## barium silver germanide (Ba4AgGe) in C2/c, (001) surface plane, 6.2 Å thin film
PBEsol results
density of states N(E) averaged over approximately E_F ± 0.2 eV: 0.828 states/eV per atom

## zirconium tin sulfide (ZrSnS4) in P2_1
r2SCAN+D3(BJ)-ATM results
computed lowest direct bandgap: 1.261 eV

## CaMn2NP in Cmcm
PBEsol results
computed E_gap: 0.00 eV

## scandium nitride (Sc6N5) in C2/m, (110) surface plane, 4.5 Å thin film
HSE06 results
WF: 3.07 eV